According to DD-r2SCAN, the Ba_Hf–V_O center in m-HfO2 (on the O site with 3 Hf neighbours at a mean 2.08 Å, net spin 1 μB at charge -1 and 0 μB at charge -2) (remark: such values missed their lab check) has a vertical photoionization energy (electron release from charge -2) of 1.85 eV.